Computed values

Calculations on an O atom (in GeH3O3; bonded to O and Ge) of the adsorbed product of the step O-GeH3* + O3 → O-GeH2(OOOH)* (earlier: Ge2H6 binds at O-H and loses GeH3 as GeH4; GeH3 = germyl) on α-cristobalite SiO$_{2}$(101) slab with single (Q3) silanols at a coverage of 4.9 nm⁻² (θ = 0.61 nm⁻²) with r2SCAN on r2SCAN+rVV10 geometries (remark: the product may have lower forms) yield an O Bader charge (ground state) of -0.61 e, an atoms-in-molecules (AIM) charge on O with the core vacancy present and its charge counted of -0.34 e and a number of electrons gained by the adsorbate on core-hole formation from Bader analysis, which overestimates the charge transfer of 0.13.
With HSE06, we obtain for an In dangling bond (backed by two P and one O) with Si in place of the In near the interface of Al2O3 on In-terminated InP(001) (0.4 Å into the InP from interface 1, the upper cation-terminated (001) face of InP against Al2O3) (remark: one site in one model; the defect moves or rebonds away from this site) a net spin polarization N↑ − N↓ in charge state -2 of 0.00 Bohr magnetons, a length of the shortest bond formed by the Si atom, with P, charge state -2 of 2.416 Å and an intrinsic atomic orbital charge, Si atom, q = -2 of 0.04 e.
Calculations on the adsorbed product of the step H2O → OH* + H* (H2O dissociates at a bond to H) on clean Pd(111) (θ = 0.95 nm⁻²) with r2SCAN on r2SCAN+rVV10 geometries (remark: the product may have lower forms) yield a surface work function in the presence of the adsorbate of 4.93 eV.
Calculations on initially bare Ge(100), with buckled dimers (p(2×2)), after adsorbing 6.3 S per nm² (1.28 nm² cell) with RPBE//r2SCAN+rVV10 (remark: a rebuilt layer, which a real surface needn't reach; r2SCAN+rVV10 missed its lab check on level shifts) yield a shift of the vacuum level from the unmodified surface, relative to the potential deep in the slab of 0.83 eV.
With B2GP-PLYP-D3(BJ)//ωB97X-D3(BJ), we obtain for the gas-phase dissociative ionization e⁻ + NbF5(SMe2) → NbF4(SMe2)⁺ + F + 2 e⁻ (remark: not checked against measurements) a 0 K thermochemical threshold energy of 12.40 eV.
With HSE06, we obtain for interstitial vanadium in tetragonal GeO$_{2}$ (ground-state configuration along the migration path) (remark: not checked against measurements) a V$_{rel}$ (q = +2, E$_{F}$ = VBM) of 18.8 Å^3 and a relaxation volume of the defect with charge +2, electron chemical potential at the CBM of 35.7 Å^3.
With HSE06, we obtain for Sn on Ga's site next to Zn on Ga's site in β-Ga2O3 [C2/m] (charge +1, spin 1/2, on the Ga site with 4 O at a mean 1.84 Å and the Ga site with 6 O at a mean 2.00 Å, about Cs symmetry, nucleus: Ga with 6 O at 1.88 to 2.10 Å, 4.36 Å from the atom with the most spin, mean of 2 alike) (remark: the isotropic part lacks core polarization) a smallest-magnitude principal value of the ⁶⁹Ga hyperfine tensor of -3.02 MHz, a ⁶⁹Ga principal hyperfine coupling constant (second largest in magnitude) of -3.76 MHz and a largest-magnitude principal value of the ⁶⁹Ga hyperfine tensor of -3.97 MHz.
Calculations on a N–vacancy defect pair ($\mathrm{N_{O}}$–$\mathrm{v_{Y}}$) in cubic Y$_{2}$O$_{3}$ [Ia$\bar{3}$] (charge -3, spin 1/2, on the Y site with 6 O at a mean 2.28 Å, about C1 symmetry, nucleus: O with 4 Y at 2.27 to 2.29 Å, 3.15 Å from the atom with the most spin) with HSE06 yield a smallest-magnitude principal value of the ¹⁷O hyperfine tensor of -0.47 MHz, a ¹⁷O HFC principal value A$_{ii}$ (second largest in magnitude) of -0.70 MHz, a ¹⁷O A-tensor eigenvalue of largest magnitude of -4.08 MHz and a core correction A$_{1c}$ to the ¹⁷O Fermi-contact hyperfine coupling of 0.76 MHz.